Simulation summary

Heusler Co<sub>2</sub>FeGa | GGA-PBEsol | density of states N(E) averaged over approximately E<sub>F</sub> ± 0.2 eV: 0.290 states/eV per atom | avg. Fermi velocity v<sub>F</sub>: 5.889 10⁵ m/s | near-E<sub>F</sub> spin polarization: 48.18 % | Voigt–Reuss–Hill shear modulus: 95.63 GPa | VRH-averaged elastic modulus E: 249.9 GPa | single-crystal elastic constant C11: 283.4 GPa
trigonal indium gallium aluminum arsenide (InGa<sub>2</sub>Al<sub>3</sub>As<sub>6</sub>) [P3m1] | HSE06 hybrid DFT | theoretical smallest valence-to-conduction band gap at the same k-point: 1.400 eV | m<sub>h</sub>* (harmonic average over directions): 0.273 m_e
CuAl2-type AgIn<sub>2</sub>, +1.5% uniaxial strain along [001], other dimensions held | r2SCAN meta-GGA | theoretical energy band gap: 0.0 eV [measured: unstrained AgIn2 (C16, I4/mcm): band gap = 0 eV (a metal, no gap)]
rhombohedral ruthenium silver fluoride (RuAgF<sub>6</sub>) [R-3], -2.4% uniaxial strain along [0001] | r2SCAN meta-GGA (remark: doubtful) | m<sub>h</sub>* (harmonic average over directions): 1.449 m_e
Rb2YBiS4 [P2/m] | HSE06 hybrid DFT | theoretical smallest valence-to-conduction band gap at the same k-point: 2.973 eV
orthorhombic Ba3 Cd1 Ga3 Sr3 Zn2 [Imm2] | HSE06 hybrid DFT | density of states N(E) averaged over approximately E<sub>F</sub> ± 0.4 eV: 0.650 states/eV per atom
orthorhombic Ge4 Hf3 Sb4 Sc1 [Fmm2] | GGA-PBEsol | volume: 20 Å3/atom
rhombohedral Cr3 Cu2 S8 Sb1 [R-3m] | HSE12 | largest on-site spin moment: 2.982 μ_B
cubic rhenium silicide (Re<sub>3</sub>Si) [Fm-3m] | HISS | compression modulus: 373 GPa
LiFeN [Pmn21] | r2SCAN meta-GGA | density of states N(E) averaged over approximately E<sub>F</sub> ± 0.2 eV: 0.302 states/eV per atom
Cu2HgGeTe4 [C2] | r2SCANh (remark: doubtful: it includes the strain energy of another functional's geometry) | total energy with respect to the I-42m-ordered phase: 16.89 meV/atom
PbCdSe2 [I-42d] | PET-MAD-S 1.6 (machine-learned potential) | lowest optical-branch frequency at the BZ center (negative for an imaginary mode): 25.45 cm^-1